DFT results

CHC adlayer on Al-terminated D0₂₃ ZrAl₃(110), slab area 1.47 × 10⁻¹⁴ cm² per cell
functional: rev-vdW-DF2
remark: the surface itself rearranges
work function (5.4 per nm²): 4.12 eV
mean Bader charge per adsorbate (5.4 per nm²): -2.60 e
work function (6.8 per nm²): 3.73 eV
mean Bader charge per adsorbate (6.8 per nm²): -2.31 e
work function (8.2 per nm²): 3.74 eV
mean Bader charge per adsorbate (8.2 per nm²): -2.10 e

Cu₂Al₃ in #164, unsupported nanowire of diameter 0.74 nm with its axis along [2-1-10], made, modeled as a periodic Al₇Cu₅ cell of 12 atoms
functional: PBEsol on rescaled r2SCAN geometries
remark: this method missed its lab check on elements' work functions; partly reconstructed from the ideal cut; may not be converged in k-points
work function: 4.25 eV

clean Au(100) surface after uptake of 5.9 S atoms/nm², periodic surface cell, 1.34 nm² in area
functional: r2SCAN+rVV10
remark: a rebuilt layer, which a real surface needn't reach; this method missed its lab check on level shifts
work function: 5.62 eV
change in work function from the unmodified surface: 0.50 eV

Co in P63/mmc, free-standing 1.7 nm thick (10-10) film, 16 atomic layers, both faces Co-terminated and cut 0.71 Å above the next layer
functional: PBEsol
remark: this method missed its lab check on elements' work functions
work function: 4.84 eV

CoSi₂(111) with an Si-Co-Si surface trilayer, originally bare, with an adsorbed O density of 0.9 atoms nm⁻², periodic surface cell, 1.10 nm² in area
functional: rev-vdW-DF2//r2SCAN+rVV10
work function: 5.46 eV
change in work function from the unmodified surface: 0.16 eV

NbSi₂ (niobium disilicide) in #180, freestanding (0001) thin film (t = 2.2 nm), 10-atomic-layer-thick film
functional: PBEsol on rescaled r2SCAN geometries
remark: this method missed its lab check on elements' work functions
work function: 4.09 eV

clean Rh(111) surface after uptake of 8.0 Cl atoms/nm², periodic surface cell, 0.75 nm² in area
functional: rev-vdW-DF2//r2SCAN+rVV10
remark: r2SCAN+rVV10 missed its lab check on level shifts; r2SCAN+rVV10's magnetism here may be an artefact
work function: 5.89 eV
change in work function from the unmodified surface: 0.45 eV

Ni (nickel) in #225, freestanding (100) thin film (t = 2.94 nm), 17-atomic-layer-thick film
functional: r2SCAN on rescaled PBEsol geometries
remark: this method missed its lab check on elements' work functions
work function: 4.95 eV

clean Ir(100) surface after uptake of 0.9 Cl atoms/nm², periodic surface cell, 1.18 nm² in area
functional: rev-vdW-DF2//r2SCAN+rVV10
remark: r2SCAN+rVV10 missed its lab check on level shifts
work function: 5.72 eV
change in work function from the unmodified surface: -0.08 eV

Ta₂Si (ditantalum silicide) in #140, unsupported nanowire of diameter 0.64 nm with its axis along [001], made, modeled as a periodic Ta₆Si₄ cell of 10 atoms
functional: r²SCAN
remark: this method missed its lab check on elements' work functions; magnetic here, unlike the bulk, perhaps spuriously; counted from a Fermi level inside its gap
work function: 3.75 eV

TaN (tantalum nitride) in #225, freestanding (100) thin film (t = 1.76 nm), 8-atomic-layer-thick film
functional: RPBE on rescaled r2SCAN geometries
remark: this method missed its lab check on elements' work functions
work function: 2.99 eV

initially bare Ru(10-10), after adsorbing 26.2 F per nm², 0.92 nm² cell
functional: r2SCAN+rVV10
remark: a rebuilt layer, which a real surface needn't reach; its electronic state is in doubt; r2SCAN+rVV10's magnetism here may be an artefact; this method missed its lab check on level shifts
work function: 7.17 eV
change in work function from the unmodified surface: 2.31 eV